* YAlScGaN4 in Cm: LDA (remark: doubtful: it includes the strain energy of another functional's geometry) energy of mixing from Y2ScGaN4 and Al2ScGaN4 in the Cm structure 78.89 meV/atom